DFT results

β-hafnium nitride iodide | r2SCAN+rVV10 shifted to the HSE06 gap | computed absorption edge offset above E_g: 1.44 eV | photon energy hν at the 10 per micron onset of direct absorption: 3.46 eV | direct optical absorption coefficient α at λ = 589 nm: 0.00 per μm | limiting efficiency of a 0.5-micrometre-thick solar cell based on the direct absorption spectrum: 1.5 %